First-principles data

[r2SCAN+U] CaNiSi2O6 clinopyroxene: square root of the per-axis mean-square displacement (MSD) of Ca at 0 K = 0.048 angstrom, square root of the per-axis mean-square displacement (MSD) of Ni at 0 K = 0.039 angstrom, square root of the per-axis mean-square displacement (MSD) of Si at 0 K = 0.040 angstrom, square root of the per-axis mean-square displacement (MSD) of O at 0 K = 0.054 angstrom
[DFT (r2SCAN)] ilmenite-type ZnGeO3: square root of the per-axis mean-square displacement (MSD) of Zn at 0 K = 0.042 angstrom, square root of the per-axis mean-square displacement (MSD) of Ge at 0 K = 0.033 angstrom, square root of the per-axis mean-square displacement (MSD) of O at 0 K = 0.051 angstrom
[DFT (r2SCAN)] LiGaSi [F-43m]: square root of the per-axis mean-square displacement (MSD) of Li at 298 K = 0.136 angstrom, square root of the per-axis mean-square displacement (MSD) of Ga at 298 K = 0.088 angstrom, square root of the per-axis mean-square displacement (MSD) of Si at 298 K = 0.081 angstrom
[HSE06 + SOC] elpasolite Rb2NaAlF6, free holes (remark: The holes are so heavy that they may hop rather than move in bands, which the calculation assumes): peak relaxation-time-normalized power factor at 300 K = 22 ×10¹⁰ W/(m K² s), peak relaxation-time-normalized power factor at 600 K = 22 ×10¹⁰ W/(m K² s), peak relaxation-time-normalized power factor at 900 K = 19 ×10¹⁰ W/(m K² s)
[hybrid DFT (HSE06)] NdMn2Si2 [I4/mmm], Si(2p3/2) photoemission peak: binding energy EB (EF = 0) = 98.68 eV
[DFT (r2SCAN)] Bi2Ru2O7 [Fd-3m]: dω_max/dP = 6.0 cm-1/GPa, Grüneisen constant of the highest-frequency vibration = 1.72, minimum mode Grüneisen parameter γ_min (ω ≥ 50 cm-1) = -0.12, B = 189 GPa
[r2SCAN+rVV10] CsSm2Ag3Te5 [Cmcm]: Cs rms displacement from equilibrium along a, ⟨u_a²⟩^(1/2), at 298 K = 0.143 angstrom, √⟨u_b²⟩ of Cs at 298 K = 0.138 angstrom, rms displacement of Cs along c at 298 K = 0.134 angstrom, Ag rms displacement from equilibrium along a, ⟨u_a²⟩^(1/2), at 298 K = 0.142 angstrom, √⟨u_b²⟩ of Ag at 298 K = 0.148 angstrom, rms displacement of Ag along c at 298 K = 0.156 angstrom
[HSE06 + SOC] LiGaSi2O6 [C2/c], free holes: Seebeck coefficient S at T = 900 K and doping concentration 1e+18 cm⁻³ = 831 uV/K, Seebeck coefficient S at T = 900 K and doping concentration 1e+19 cm⁻³ = 633 uV/K, Seebeck coefficient S at T = 900 K and doping concentration 1e+20 cm⁻³ = 435 uV/K, Seebeck coefficient S at T = 900 K and doping concentration 1e+21 cm⁻³ = 238 uV/K